DFT (LDA) run on CdTiCl6, Nb substituting for Ti in a sheet, 1 in 4 finished: electron affinity = 5.87 eV
DFT-PBE run on tetragonal lanthanum oxide chloride(100) slab, slab thickness = 6.1 Å finished: electron affinity = 1.10 eV
HSE06@PBE run on rock-salt silver(I) chloride(001) slab [Fm-3m, No. 225], slab thickness = 11.2 Å finished: electron affinity = 4.20 eV [observed: AgCl (Fm-3m): electron affinity 3 eV]
r²SCAN+rVV10 run on 2H-indium(III) arsenide(10-10) slab, slab thickness = 3.7 Å finished: electron affinity = 3.59 eV [observed: InAs (cubic, F-43m): electron affinity 4.9 eV]
HSE06@PBE run on ordered Hf0.5Zr0.5O2(010) slab [Pmmn, No. 59], slab thickness = 3.6 Å finished: electron affinity = 1.88 eV
DFT-r2SCAN run on dicalcium silicide(111) slab [Fm-3m, No. 225], slab thickness = 8.3 Å finished: electron affinity = 1.83 eV
DFT (LDA) run on ordered HgS0.5Te0.5(11-20) slab [R3m, No. 160], slab thickness = 4.3 Å finished: electron affinity = 4.14 eV
PBE+D4 run on rock-salt strontia(001) slab [Fm-3m, No. 225], slab thickness = 12.8 Å finished: electron affinity = 0.86 eV [observed: SrO (Fm-3m): electron affinity 1 eV]
DFT (LDA) run on ZrSSe, 2D sheet finished: electron affinity = 5.47 eV
DFT (LDA) run on ordered ZnS0.5Se0.5(10-10) slab [P63mc, No. 186], slab thickness = 13.4 Å finished: electron affinity = 4.12 eV
PBE+D3 run on Hg2Zn3SeTe4 [Imm2], (010) surface, 4.3 Å film finished: electron affinity = 3.36 eV
DFT (LDA) run on γ-GaSe [R3m], sheet, 2 layers finished: electron affinity = 4.06 eV [observed: GaSe (phase not stated): electron affinity 3.35 eV]